Relaxed structures from a DFT study of interstitial H in amorphous In-Sb oxide (In:Sb = 5:1)

They can include metastable forms and reference structures, such as a clean host or a free molecule. Learned potentials proposed many of the starting structures, and made any amorphous part.

A periodic cell (HIn50O100Sb10, charge +1), relaxed in r2SCAN:
161
Lattice="12.8477 0 0 0 12.8477 0 0 0 12.8477" pbc="T T T"
In 1.922 0.04 0.041
O 2.275 5.04 0.086
O 5.513 5.529 0.083
O 5.728 2.717 0.242
In 10.087 10.261 0.261
O 7.144 0.245 0.543
O 4.593 11.872 0.613
O 3.755 7.983 0.707
In 10.145 4.092 0.843
In 6.71 10.931 0.787
Sb 0.954 3.795 0.86
O 12.099 4.824 0.916
In 4.194 4.254 1.095
In 8.518 7.493 1.103
O 0.279 11.893 1.071
O 9.898 12.278 1.199
O 2.723 2.853 1.314
In 11.717 0.551 1.357
O 0.312 2.057 1.649
O 8.539 9.581 1.586
O 2.485 10.111 1.591
O 6.437 7.401 1.755
In 6.949 1.907 1.911
Sb 0.375 10.097 1.872
O 2.588 0.099 2.026
O 0.75 8.108 1.981
O 11.309 9.959 2.036
Sb 3.753 11.442 2.276
O 6.017 3.871 2.523
O 10.034 7.24 2.529
In 2.859 7.743 2.558
O 8.846 1.62 2.68
O 1.21 4.589 2.697
O 3.919 5.822 2.66
O 5.572 10.729 2.665
O 9.427 4.244 2.768
In 0.062 6.324 2.903
In 2.058 1.871 2.978
O 5.354 1.187 3.145
In 5.999 5.851 3.23
In 9.335 12.494 3.212
In 9.889 9.124 3.433
O 11.395 0.193 3.451
O 0.779 10.547 3.697
In 9.717 5.821 4.056
O 3.765 8.813 4.101
O 1.737 6.946 4.198
O 7.804 9.001 4.223
O 3.628 11.78 4.195
O 11.569 2.824 4.333
In 5.735 9.357 4.252
O 7.624 12.403 4.329
In 9.277 2.763 4.377
In 5.332 2.915 4.404
O 7.667 6.25 4.401
H 12.73 9.374 4.364
O 1.068 0.978 4.547
O 3.135 2.96 4.461
In 2.822 5.147 4.513
O 11.809 5.932 4.596
O 9.834 10.886 4.602
In 5.6 12.6 4.648
O 11.902 8.96 4.749
O 5.06 4.92 4.952
Sb 11.974 1.077 5.09
O 7.303 2.639 5.103
In 1.732 11.732 5.213
O 9.788 7.576 5.45
Sb 7.877 7.754 5.742
O 10.141 1.05 5.822
O 9.724 4.377 5.763
O 5.91 7.857 5.785
O 6.008 10.835 5.796
In 11.964 4.178 5.883
In 2.673 8.268 5.883
O 1.262 4.424 6.045
In 11.362 10.625 6.01
In 8.201 11.364 6.024
O 12.572 12.285 6.148
O 5.102 1.171 6.153
In 1.969 2.442 6.21
In 11.765 7.376 6.269
O 3.291 6.25 6.393
O 1.613 10.039 6.404
O 12.71 2.041 6.711
In 5.463 5.951 6.728
O 2.394 0.326 6.793
O 8.066 9.35 6.935
In 6.984 2.113 7.071
O 0.858 7.593 7.091
O 7.671 6.537 7.221
O 7.751 0.181 7.426
O 9.944 11.469 7.41
O 6.466 4.122 7.533
O 11.726 5.553 7.452
O 11.381 9.135 7.532
In 8.654 4.766 7.561
O 4.033 8.776 7.583
In 1.699 5.75 7.726
In 5.861 9.953 7.696
Sb 4.068 0.835 7.839
O 3.345 2.681 7.796
In 9.795 0.723 7.987
O 8.865 2.688 8.148
In 0.527 0.354 8.195
In 0.65 9.375 8.234
O 4.83 11.866 8.262
In 9.495 9.75 8.525
O 4.977 6.102 8.735
O 5.641 1.653 8.826
O 0.688 11.307 9.002
O 7.534 10.761 9.097
O 11.424 0.624 9.312
In 5.323 4.03 9.312
O 2.454 7.054 9.285
Sb 4.217 7.842 9.328
O 2.915 0.488 9.383
O 0.669 2.105 9.401
O 5.962 8.674 9.371
In 6.852 12.708 9.399
O 0.975 4.897 9.492
In 11.744 4.984 9.453
O 9.481 5.181 9.492
O 9.049 8.532 10.05
O 12.515 9.114 10.164
O 3.363 9.444 10.201
In 3.667 11.53 10.202
O 8.53 0.879 10.289
In 8.888 3.025 10.302
In 2.449 2.39 10.411
O 11.022 3.257 10.382
O 3.657 4.039 10.515
O 7.031 3.99 10.477
Sb 12.18 1.783 10.845
In 7.271 9.473 10.818
O 11.49 6.446 10.914
O 5.528 12.226 10.927
In 2.351 5.717 10.962
In 9.302 6.71 10.96
In 12.756 11.162 10.979
O 4.329 7.133 11.203
O 0.439 0.307 11.423
O 10.773 11.397 11.517
Sb 12.317 8.001 11.71
O 2.183 11.16 11.695
O 3.281 1.24 11.942
O 0.675 2.997 11.873
O 1.286 7.399 11.867
O 7.375 7.516 11.973
In 9.142 0.078 12.124
O 8.165 10.918 12.088
In 2.598 9.129 12.185
In 5.244 0.797 12.409
O 10.973 1.43 12.386
O 5.725 9.432 12.428
In 7.108 4.294 12.5
O 10.555 8.231 12.513
O 8.756 2.982 12.562
O 0.202 9.615 12.704
O 8.924 5.662 12.846
Sb 5.507 7.501 12.786

A periodic cell (HIn50O100Sb10, charge +1), relaxed in HSE06:
161
Lattice="12.8477 0 0 0 12.8477 0 0 0 12.8477" pbc="T T T"
In 1.925 0.011 0.025
O 2.268 4.998 0.035
O 5.511 5.524 0.093
O 5.731 2.707 0.256
In 10.101 10.252 0.282
O 7.135 0.234 0.562
O 4.608 11.874 0.624
O 12.069 4.738 0.73
O 3.753 7.989 0.699
Sb 0.925 3.795 0.829
In 10.127 4.117 0.838
In 6.708 10.936 0.79
In 4.179 4.271 1.107
In 8.49 7.491 1.112
O 0.291 11.891 1.084
O 9.903 12.289 1.211
In 11.728 0.548 1.341
O 2.699 2.901 1.348
O 0.306 2.064 1.645
O 8.549 9.573 1.581
O 2.497 10.135 1.612
O 6.424 7.38 1.749
In 6.921 1.893 1.92
Sb 0.396 10.102 1.878
O 2.611 0.115 2.001
O 0.798 8.134 2.031
O 11.337 9.942 2.032
Sb 3.759 11.457 2.273
O 5.994 3.868 2.537
O 9.994 7.261 2.539
O 1.134 4.652 2.621
In 2.906 7.759 2.573
O 8.796 1.64 2.718
O 3.924 5.827 2.679
O 5.556 10.719 2.665
O 9.476 4.252 2.781
In 2.043 1.864 2.963
In 0.131 6.399 2.998
O 5.356 1.189 3.172
In 6.001 5.838 3.24
In 9.328 12.53 3.216
O 11.377 0.241 3.443
In 9.873 9.142 3.415
O 0.766 10.561 3.698
In 9.728 5.835 4.054
O 3.776 8.816 4.127
O 1.8 6.943 4.228
O 7.797 9.004 4.227
O 3.624 11.791 4.18
In 5.736 9.373 4.267
O 7.612 12.379 4.324
In 9.269 2.788 4.388
O 11.572 2.835 4.369
In 5.331 2.914 4.411
O 3.12 2.974 4.447
O 7.679 6.258 4.37
H 12.708 9.402 4.377
O 1.067 0.98 4.54
In 2.862 5.15 4.557
O 11.812 5.967 4.615
O 9.82 10.896 4.579
In 5.595 12.597 4.657
O 11.893 8.98 4.768
O 5.065 4.915 4.971
Sb 11.98 1.084 5.086
O 7.296 2.647 5.129
In 1.732 11.721 5.213
O 9.777 7.574 5.461
Sb 7.869 7.744 5.722
O 5.913 7.821 5.741
O 10.16 1.057 5.826
O 9.723 4.389 5.769
O 6.002 10.833 5.809
In 11.969 4.2 5.881
In 2.704 8.268 5.915
In 11.321 10.642 5.999
In 8.184 11.359 6.017
O 1.263 4.421 6.053
O 12.558 12.273 6.112
O 5.097 1.145 6.158
In 1.971 2.432 6.196
In 11.743 7.392 6.295
O 3.293 6.246 6.426
O 1.658 10.039 6.415
O 12.731 2.017 6.704
In 5.472 5.953 6.741
O 2.385 0.305 6.799
O 8.04 9.337 6.923
In 6.968 2.108 7.083
O 0.846 7.612 7.105
O 7.67 6.517 7.184
O 7.756 0.185 7.428
O 9.91 11.459 7.395
O 6.462 4.116 7.549
O 11.727 5.557 7.451
O 11.36 9.155 7.528
In 8.644 4.753 7.566
O 4.072 8.75 7.598
In 1.674 5.765 7.726
In 5.858 9.967 7.718
Sb 4.061 0.818 7.835
O 3.344 2.643 7.754
In 9.793 0.73 7.962
In 0.509 0.363 8.174
O 8.853 2.681 8.159
In 0.619 9.412 8.2
O 4.817 11.852 8.263
In 9.452 9.739 8.504
O 5.036 6.122 8.748
O 5.636 1.629 8.804
O 0.636 11.326 8.978
O 7.529 10.765 9.105
O 11.411 0.642 9.29
In 5.337 4.051 9.323
O 2.505 7.01 9.288
Sb 4.241 7.833 9.346
O 2.95 0.476 9.397
O 0.686 2.069 9.408
O 5.96 8.703 9.395
In 6.86 12.716 9.402
O 0.939 4.92 9.476
In 11.719 4.989 9.454
O 9.467 5.18 9.494
O 9.042 8.534 10.046
O 12.565 9.132 10.165
O 3.377 9.427 10.21
In 3.693 11.514 10.207
O 8.514 0.875 10.321
In 8.895 3.01 10.313
In 2.456 2.35 10.433
O 11.033 3.242 10.361
O 3.631 4.019 10.444
O 7.028 3.958 10.485
Sb 12.187 1.772 10.834
In 7.28 9.472 10.834
In 2.326 5.686 10.936
O 11.475 6.501 10.854
O 5.53 12.246 10.92
In 9.303 6.716 10.959
In 12.757 11.16 10.969
O 4.361 7.132 11.21
O 0.429 0.286 11.423
O 10.789 11.372 11.544
Sb 12.326 8.013 11.689
O 2.202 11.146 11.682
O 0.699 2.934 11.862
O 1.271 7.381 11.852
O 3.285 1.235 11.973
O 7.368 7.517 11.978
In 9.166 0.041 12.113
O 8.171 10.912 12.103
In 2.579 9.109 12.171
In 5.248 0.79 12.417
O 10.978 1.392 12.355
In 7.095 4.285 12.493
O 10.596 8.246 12.507
O 5.75 9.425 12.453
O 8.761 3.018 12.552
O 0.247 9.594 12.717
O 8.914 5.686 12.845
Sb 5.509 7.501 12.788

A periodic cell (HIn50O100Sb10, charge -1), relaxed in r2SCAN:
161
Lattice="12.8477 0 0 0 12.8477 0 0 0 12.8477" pbc="T T T"
O 2.271 5.044 0.022
In 1.961 0.055 0.058
O 5.488 5.571 0.091
O 5.647 2.789 0.217
O 7.176 0.404 0.315
In 10.14 10.225 0.265
O 11.946 4.692 0.424
O 4.682 12.016 0.699
O 3.795 8.063 0.752
In 6.728 11.069 0.825
Sb 0.832 3.942 0.853
In 10.098 3.977 0.852
In 4.146 4.264 1.05
In 8.621 7.332 1.125
O 0.305 11.977 1.103
O 9.993 12.259 1.135
In 11.694 0.608 1.429
O 2.569 3.039 1.463
O 8.773 9.311 1.588
O 0.169 2.209 1.735
O 2.507 10.28 1.706
In 6.974 1.913 1.837
O 6.495 7.352 1.762
Sb 0.432 10.203 1.937
O 0.875 8.266 2.006
O 11.388 9.956 2.026
O 2.619 0.226 2.053
H 7.775 11.453 2.292
Sb 3.81 11.594 2.352
O 5.98 3.826 2.522
O 0.902 4.99 2.523
O 10.217 7.025 2.554
In 2.89 7.736 2.596
O 8.834 1.515 2.651
O 3.898 5.812 2.673
O 5.492 10.677 2.709
O 9.371 4.136 2.776
In 1.894 1.919 3.001
In 9.242 12.312 3.129
O 5.465 1.089 3.154
In 5.997 5.803 3.23
In 12.737 6.775 3.171
In 9.964 8.975 3.406
O 11.301 0.163 3.498
O 0.63 10.84 3.772
In 9.72 5.675 4.117
O 3.777 8.805 4.159
O 7.86 8.949 4.235
O 1.764 6.986 4.274
In 5.768 9.33 4.267
O 3.688 11.905 4.274
In 9.252 2.608 4.392
O 11.543 2.739 4.383
In 5.295 2.863 4.378
O 3.08 2.976 4.447
O 7.667 6.214 4.388
O 11.913 8.475 4.439
In 2.804 5.165 4.549
O 1.032 0.992 4.604
O 10.017 10.752 4.598
O 7.833 12.575 4.644
O 11.794 5.763 4.714
In 5.779 12.585 4.739
O 5.037 4.885 4.95
O 7.271 2.655 5.093
Sb 11.909 0.992 5.16
In 1.833 11.844 5.266
In 11.983 10.347 5.367
O 9.755 7.363 5.568
O 9.69 4.253 5.81
Sb 7.888 7.715 5.765
O 5.922 7.834 5.794
O 6.099 10.787 5.791
In 2.671 8.261 5.913
O 10.122 1.054 5.951
In 11.929 4.072 5.96
O 1.254 4.406 6.066
In 8.478 11.318 6.104
O 5.099 1.184 6.159
In 1.957 2.442 6.237
O 12.558 12.232 6.181
In 11.758 7.3 6.273
O 1.471 10.043 6.284
O 3.294 6.23 6.431
In 5.461 5.92 6.728
O 12.698 2.006 6.758
O 2.387 0.356 6.869
O 8.138 9.306 6.966
In 7.019 2.091 7.058
O 0.871 7.597 7.121
O 7.618 6.494 7.242
O 11.473 9.216 7.277
O 7.719 0.174 7.486
O 6.454 4.092 7.517
O 11.784 5.494 7.51
In 8.641 4.747 7.585
O 4.035 8.819 7.582
O 9.995 11.51 7.573
In 1.672 5.737 7.741
In 5.942 9.969 7.704
O 3.38 2.723 7.777
Sb 4.09 0.878 7.87
In 9.76 0.683 8.125
In 0.451 0.336 8.203
O 8.856 2.685 8.189
In 0.589 9.431 8.181
O 4.791 11.873 8.22
In 9.67 9.728 8.488
O 4.998 6.112 8.748
O 5.659 1.673 8.85
O 0.853 11.32 9.041
O 7.515 10.753 9.116
In 5.313 4.005 9.278
O 2.483 7.04 9.274
Sb 4.231 7.858 9.322
O 11.454 0.586 9.395
O 0.681 2.084 9.411
O 5.969 8.687 9.383
In 6.853 12.697 9.416
O 3.003 0.568 9.458
O 1.017 4.863 9.527
In 11.776 4.939 9.501
O 9.483 5.165 9.516
O 9.104 8.545 10.009
O 12.472 9.159 10.102
In 3.638 11.511 10.128
O 3.34 9.44 10.193
O 8.586 0.853 10.254
In 8.883 3.023 10.325
O 11.024 3.217 10.368
In 2.429 2.438 10.463
O 3.691 4.049 10.523
O 7.017 3.985 10.451
O 11.524 6.539 10.775
In 7.324 9.48 10.828
Sb 12.212 1.781 10.886
In 2.404 5.744 10.945
In 9.341 6.725 10.941
O 5.487 12.221 10.903
In 12.776 11.175 10.981
O 4.337 7.198 11.229
O 0.466 0.29 11.45
O 10.778 11.338 11.469
Sb 12.358 8.04 11.663
O 2.287 11.191 11.742
O 1.313 7.429 11.839
O 0.729 2.93 11.9
O 7.395 7.508 11.942
In 9.187 0.05 12.099
O 3.265 1.371 12.053
O 8.205 10.891 12.15
In 2.622 9.153 12.208
In 5.24 0.863 12.319
O 10.979 1.444 12.4
In 7.059 4.323 12.461
O 10.628 8.192 12.508
O 5.793 9.479 12.475
O 8.667 2.951 12.558
O 0.261 9.665 12.666
O 8.925 5.602 12.804
Sb 5.552 7.551 12.808

A periodic cell (HIn50O100Sb10, charge -1), relaxed in HSE06:
161
Lattice="12.8477 0 0 0 12.8477 0 0 0 12.8477" pbc="T T T"
In 1.96 0.027 0.043
O 5.49 5.568 0.09
O 5.647 2.793 0.242
O 7.184 0.426 0.328
In 10.151 10.229 0.277
O 11.943 4.635 0.354
O 3.786 8.065 0.742
O 4.72 12.025 0.73
Sb 0.824 3.933 0.834
In 6.738 11.078 0.835
In 10.087 4.053 0.862
In 4.143 4.281 1.062
In 8.571 7.351 1.137
O 0.317 11.975 1.113
O 9.999 12.274 1.145
In 11.708 0.607 1.414
O 2.561 3.082 1.491
O 8.786 9.319 1.578
O 0.182 2.208 1.727
O 2.513 10.308 1.723
O 6.473 7.337 1.753
In 6.948 1.901 1.866
Sb 0.451 10.204 1.933
O 2.645 0.241 2.024
O 0.908 8.286 2.04
O 11.415 9.946 2.013
H 7.769 11.456 2.293
Sb 3.815 11.604 2.356
O 5.973 3.822 2.548
O 0.851 5.021 2.458
O 10.144 7.035 2.554
In 2.919 7.739 2.604
O 8.787 1.525 2.702
O 3.91 5.814 2.688
O 5.475 10.679 2.734
O 9.41 4.135 2.792
In 1.907 1.911 2.989
In 9.239 12.338 3.13
O 5.463 1.093 3.19
In 5.997 5.793 3.244
In 12.787 6.785 3.201
In 9.959 8.977 3.386
O 11.295 0.198 3.49
O 0.624 10.841 3.764
In 9.723 5.684 4.117
O 3.78 8.79 4.177
O 7.846 8.947 4.236
O 1.799 6.961 4.277
In 5.759 9.342 4.291
O 3.67 11.917 4.263
In 9.25 2.623 4.412
O 11.547 2.747 4.41
In 5.301 2.861 4.399
O 3.077 2.984 4.449
O 7.67 6.216 4.369
O 11.905 8.469 4.433
O 1.035 0.997 4.591
In 2.843 5.163 4.59
O 10.015 10.748 4.571
O 7.817 12.522 4.64
O 11.795 5.779 4.709
In 5.77 12.577 4.755
O 5.043 4.881 4.973
O 7.268 2.645 5.125
Sb 11.918 0.998 5.152
In 11.971 10.35 5.323
In 1.825 11.84 5.264
O 9.744 7.363 5.564
Sb 7.881 7.705 5.744
O 9.688 4.263 5.81
O 5.927 7.801 5.763
O 6.07 10.782 5.812
In 2.683 8.259 5.93
O 10.141 1.059 5.95
In 11.938 4.091 5.953
O 1.256 4.403 6.084
In 8.479 11.301 6.096
O 12.548 12.224 6.142
O 5.097 1.158 6.171
In 1.956 2.432 6.227
In 11.741 7.305 6.271
O 1.488 10.037 6.278
O 3.297 6.231 6.452
O 12.716 1.985 6.748
In 5.471 5.924 6.744
O 2.381 0.336 6.87
O 8.122 9.297 6.949
In 7.004 2.093 7.083
O 0.857 7.606 7.125
O 7.626 6.478 7.21
O 11.451 9.221 7.252
O 7.726 0.188 7.495
O 6.452 4.093 7.537
O 11.747 5.497 7.501
In 8.643 4.74 7.588
O 4.061 8.793 7.591
O 9.958 11.5 7.578
O 3.372 2.684 7.746
In 1.661 5.754 7.74
In 5.931 9.985 7.727
Sb 4.082 0.86 7.868
In 9.76 0.686 8.107
In 0.547 9.458 8.142
In 0.445 0.346 8.192
O 8.851 2.688 8.201
O 4.783 11.866 8.231
In 9.633 9.712 8.464
O 5.646 1.658 8.836
O 5.034 6.123 8.759
O 0.784 11.328 9.015
O 7.495 10.757 9.123
In 5.325 4.019 9.293
O 2.522 7.011 9.279
Sb 4.248 7.852 9.334
O 11.45 0.608 9.372
O 0.7 2.062 9.423
O 5.967 8.702 9.398
In 6.868 12.711 9.42
O 3.019 0.546 9.462
O 0.973 4.899 9.505
In 11.746 4.957 9.496
O 9.465 5.172 9.526
O 9.096 8.553 10.007
O 12.498 9.164 10.092
O 3.363 9.435 10.193
In 3.683 11.508 10.152
O 8.586 0.855 10.273
In 8.898 3.019 10.335
O 11.042 3.21 10.346
In 2.442 2.391 10.481
O 7.011 3.942 10.468
O 3.657 4.031 10.459
O 11.51 6.567 10.757
In 7.324 9.487 10.839
Sb 12.219 1.773 10.875
In 2.37 5.715 10.922
In 9.34 6.741 10.946
O 5.504 12.257 10.906
In 12.762 11.174 10.962
O 4.357 7.204 11.233
O 0.465 0.272 11.44
O 10.787 11.328 11.489
Sb 12.363 8.054 11.641
O 2.327 11.179 11.741
O 1.297 7.416 11.821
O 0.74 2.892 11.901
O 7.381 7.518 11.942
In 9.199 0.035 12.097
O 3.275 1.346 12.067
In 2.611 9.131 12.181
O 8.204 10.898 12.156
In 5.25 0.866 12.344
O 10.993 1.405 12.369
O 8.699 3.009 12.549
In 7.054 4.313 12.461
O 10.662 8.217 12.495
O 5.814 9.476 12.502
O 0.299 9.656 12.655
O 2.264 5.009 12.834
O 8.91 5.645 12.807
Sb 5.547 7.553 12.805

A periodic cell (HIn50O100Sb10, charge +1), relaxed in r2SCAN:
161
Lattice="12.8477 0 0 0 12.8477 0 0 0 12.8477" pbc="T T T"
O 8.855 5.674 0.024
O 2.253 5.047 0.056
O 5.697 2.741 0.231
In 10.041 10.282 0.298
O 7.148 0.287 0.522
O 12.029 4.76 0.633
O 4.62 11.939 0.668
In 10.117 4.065 0.825
O 3.716 8.049 0.753
In 6.693 10.978 0.832
Sb 0.893 3.853 0.864
O 0.281 11.905 0.976
In 4.169 4.301 1.093
In 8.526 7.491 1.166
O 9.921 12.312 1.212
In 11.744 0.59 1.324
O 2.658 2.966 1.404
O 8.551 9.563 1.63
O 0.234 2.148 1.728
O 6.421 7.376 1.76
Sb 0.394 10.124 1.792
O 2.453 10.177 1.777
In 6.952 1.937 1.894
O 2.554 0.136 1.974
O 0.794 8.205 2.036
O 11.345 10.001 2.009
Sb 3.754 11.528 2.318
O 6.007 3.913 2.502
O 10.126 7.218 2.539
O 1.069 4.796 2.625
In 2.898 7.797 2.609
O 8.842 1.604 2.698
O 3.908 5.851 2.688
O 5.57 10.79 2.712
O 9.483 4.207 2.775
In 2.007 1.856 2.973
O 5.386 1.18 3.15
In 0.035 6.554 3.059
In 9.376 12.492 3.231
In 5.97 5.884 3.325
O 11.506 0.127 3.454
In 10.033 9.095 3.496
H 12.698 11.708 3.541
O 0.576 11.033 3.612
In 9.79 5.781 4.063
O 3.74 8.939 4.126
O 7.881 8.997 4.241
In 5.767 9.359 4.222
O 3.619 11.905 4.221
O 11.556 2.794 4.349
O 7.761 6.183 4.301
O 1.785 6.989 4.252
O 7.652 12.377 4.334
In 9.261 2.75 4.396
In 5.319 2.908 4.384
O 3.113 2.951 4.442
In 2.803 5.131 4.514
O 1.084 0.996 4.604
O 9.897 10.912 4.59
O 11.831 5.907 4.67
O 11.831 8.87 4.722
In 5.644 12.608 4.679
O 5.03 4.873 4.984
Sb 11.977 1.068 5.123
O 7.286 2.638 5.125
In 1.811 11.772 5.333
O 5.879 7.608 5.399
O 9.742 7.384 5.616
Sb 7.849 7.662 5.676
O 10.132 1.015 5.804
O 9.731 4.332 5.813
O 6.024 10.806 5.778
In 11.947 4.149 5.91
In 2.696 8.241 5.884
O 1.247 4.379 6.001
In 11.473 10.517 5.976
In 8.249 11.286 5.988
O 5.076 1.162 6.179
In 1.987 2.429 6.22
O 12.58 12.267 6.162
In 11.785 7.43 6.29
O 3.247 6.179 6.436
O 1.722 10.055 6.435
O 12.69 2.035 6.741
In 5.37 5.955 6.764
O 2.379 0.337 6.872
O 7.96 9.251 6.944
In 6.954 2.082 7.086
O 0.916 7.646 7.126
O 7.511 6.49 7.173
O 7.737 0.137 7.413
O 4.276 8.581 7.426
O 9.953 11.409 7.364
In 8.556 4.742 7.535
O 11.899 5.568 7.464
O 6.386 4.093 7.554
O 11.421 9.126 7.592
In 1.539 5.7 7.693
In 5.928 9.99 7.711
O 3.328 2.663 7.843
Sb 4.073 0.833 7.891
In 9.77 0.669 7.971
O 8.822 2.657 8.146
In 0.462 0.353 8.187
O 4.823 11.834 8.216
In 0.867 9.373 8.356
In 9.515 9.679 8.484
O 5.658 1.618 8.857
O 5.174 6.238 8.858
O 0.632 11.331 9.002
O 7.59 10.739 9.097
O 2.522 6.818 9.23
O 11.396 0.61 9.321
Sb 4.135 7.863 9.265
O 0.686 2.066 9.402
In 5.324 4.085 9.355
O 9.432 5.171 9.44
In 6.872 12.681 9.406
O 2.994 0.433 9.463
O 0.876 4.832 9.501
In 11.658 4.987 9.455
O 5.552 9.163 9.621
O 2.816 9.385 9.707
O 8.939 8.486 10.004
In 3.728 11.36 10.091
O 12.427 9.13 10.153
O 8.511 0.873 10.303
In 8.863 3.006 10.299
In 2.469 2.34 10.42
O 11 3.23 10.371
O 3.643 4.026 10.503
O 7.041 4.036 10.495
Sb 12.201 1.782 10.848
In 2.231 5.61 10.926
O 11.358 6.487 10.866
In 9.179 6.679 10.94
In 7.25 9.512 10.855
In 12.594 11.176 10.898
O 5.528 12.176 10.914
O 4.138 7.467 11.242
O 0.447 0.243 11.392
O 10.672 11.397 11.516
Sb 12.226 8.003 11.681
O 2.443 11.02 11.723
O 1.17 7.324 11.786
O 0.715 2.921 11.886
O 7.299 7.531 11.942
O 3.28 1.302 12.024
In 2.554 8.958 12.022
O 8.134 10.939 12.135
In 9.112 0.108 12.151
In 5.249 0.804 12.36
O 10.978 1.423 12.366
In 7.059 4.331 12.524
O 10.511 8.263 12.54
O 5.729 9.479 12.519
O 8.703 2.977 12.568
O 0.245 9.603 12.652
O 5.4 5.585 12.796
Sb 5.468 7.562 12.822
In 1.994 12.768 12.795

A periodic cell (HIn50O100Sb10, charge +1), relaxed in HSE06:
161
Lattice="12.8477 0 0 0 12.8477 0 0 0 12.8477" pbc="T T T"
O 2.221 5.021 0.013
O 8.849 5.729 0.045
O 5.689 2.743 0.247
In 10.027 10.292 0.335
O 7.169 0.318 0.537
O 12.013 4.659 0.456
O 4.728 11.978 0.73
Sb 0.872 3.834 0.833
In 10.106 4.127 0.849
O 3.688 7.977 0.767
In 6.691 10.973 0.881
O 0.283 11.879 0.983
In 4.156 4.322 1.111
In 8.467 7.513 1.217
O 9.922 12.322 1.229
In 11.762 0.572 1.304
O 2.647 3 1.401
O 8.543 9.576 1.647
O 0.236 2.141 1.711
O 6.391 7.348 1.775
Sb 0.416 10.104 1.796
O 2.481 10.179 1.799
O 2.572 0.128 1.875
In 6.936 1.932 1.909
O 11.368 9.983 2.008
O 0.836 8.226 2.18
Sb 3.757 11.539 2.295
O 6.013 3.911 2.519
O 0.986 4.806 2.547
O 10.063 7.252 2.562
In 2.935 7.791 2.648
O 3.917 5.826 2.723
O 5.542 10.765 2.74
O 8.807 1.626 2.75
O 9.54 4.221 2.805
In 2.028 1.819 2.916
In 0.108 6.556 3.139
O 5.398 1.193 3.174
In 9.377 12.523 3.248
O 11.497 0.157 3.437
In 5.974 5.864 3.35
In 10.058 9.114 3.519
H 12.703 11.68 3.545
O 0.592 11.028 3.593
In 9.802 5.803 4.075
O 3.759 8.909 4.166
O 7.873 8.988 4.248
O 3.6 11.934 4.182
O 7.768 6.179 4.291
O 1.85 6.935 4.295
In 5.769 9.362 4.254
O 7.641 12.368 4.328
In 9.264 2.774 4.421
O 11.564 2.806 4.385
In 5.343 2.905 4.399
O 3.127 2.956 4.402
O 1.096 1.017 4.564
In 2.877 5.117 4.581
O 9.884 10.929 4.601
O 11.834 5.941 4.696
In 5.633 12.599 4.671
O 11.808 8.906 4.791
O 5.054 4.86 5.028
Sb 12.001 1.069 5.097
O 7.296 2.665 5.175
In 1.811 11.726 5.314
O 5.888 7.582 5.389
O 9.729 7.382 5.62
Sb 7.844 7.647 5.658
O 10.173 1.022 5.813
O 9.742 4.343 5.83
O 6.021 10.815 5.787
In 11.962 4.171 5.909
In 2.73 8.216 5.911
O 1.265 4.373 6.015
In 11.423 10.537 6.044
In 8.231 11.299 5.984
O 12.587 12.253 6.076
O 5.085 1.143 6.172
In 2.013 2.414 6.155
In 11.758 7.45 6.338
O 1.81 10.031 6.442
O 3.273 6.171 6.483
O 12.735 2.005 6.718
O 2.402 0.304 6.815
In 5.395 5.971 6.802
O 7.913 9.238 6.927
In 6.936 2.096 7.118
O 7.533 6.472 7.15
O 0.907 7.656 7.159
O 7.755 0.159 7.418
O 4.332 8.549 7.448
O 9.909 11.402 7.389
O 11.884 5.566 7.47
O 6.387 4.109 7.611
In 8.572 4.737 7.557
O 11.314 9.103 7.615
In 1.528 5.705 7.696
In 5.922 10 7.723
O 3.293 2.595 7.805
In 9.783 0.685 7.939
Sb 4.075 0.799 7.866
In 0.554 0.418 8.112
O 8.825 2.658 8.165
O 4.826 11.82 8.2
In 0.97 9.383 8.373
In 9.416 9.624 8.451
O 5.644 1.582 8.827
O 0.485 11.35 8.762
O 5.246 6.304 8.901
O 7.557 10.73 9.098
O 2.592 6.754 9.222
O 11.406 0.536 9.326
Sb 4.136 7.881 9.291
O 2.981 0.367 9.418
O 0.701 2.04 9.412
In 5.351 4.176 9.412
In 6.904 12.701 9.402
O 0.84 4.847 9.482
In 11.637 5.018 9.476
O 9.427 5.175 9.478
O 2.776 9.375 9.644
O 5.455 9.285 9.681
O 8.86 8.485 10.015
In 3.835 11.318 10.097
O 12.452 9.274 10.159
O 8.502 0.895 10.34
In 8.882 3.008 10.322
O 11.029 3.19 10.306
In 2.508 2.275 10.401
O 3.618 3.998 10.442
In 12.164 11.403 10.434
O 7.047 4.016 10.53
O 11.357 6.607 10.789
Sb 12.229 1.778 10.857
In 2.191 5.573 10.9
In 7.206 9.528 10.891
O 5.571 12.237 10.906
In 9.194 6.717 10.97
O 0.386 0.144 11.313
O 4.143 7.514 11.253
O 10.511 11.407 11.511
Sb 12.254 8.099 11.636
O 1.153 7.327 11.659
O 2.711 10.955 11.786
O 0.751 2.839 11.88
O 3.251 1.211 12
O 7.261 7.539 11.964
In 2.528 8.93 12.057
In 9.053 0.115 12.188
O 8.084 10.93 12.179
O 10.999 1.386 12.34
In 5.235 0.81 12.378
In 7.055 4.334 12.543
O 10.566 8.337 12.511
O 8.727 3.038 12.574
O 5.718 9.466 12.591
O 0.385 9.501 12.735
In 1.937 12.643 12.694
O 5.389 5.581 12.802
Sb 5.451 7.56 12.841
